{"compound": "trigonal H2Cd2O2BrCl", "space_group": "P3m1", "system": "3 + 3 superlattice", "method": "PBE", "hole mass (harmonic mean over directions) [m_e]": 0.923}
{"compound": "rhombohedral ordered Hg0.5Zn0.5Se0.5S0.5", "space_group": "R3m", "system": "2 + 2 superlattice", "method": "MACE-MPA-0 (machine-learned potential)", "formation energy [eV per atom]": -0.43}